Computed values

With r2SCAN meta-GGA, we obtain for ZnLu2Se4 (space group R-3m) a density of 6.73 g/cm³, an energy above competing phases of 32 meV/atom and a cohesive energy of 4.60 eV/atom.